Calculations on V4InSiC2 [P-6m2] (on the lattice of V4InGaC2) with r²SCAN+D3(BJ)-ATM yield a N(E) within ~0.2 eV of EF of 0.601 states/eV per atom.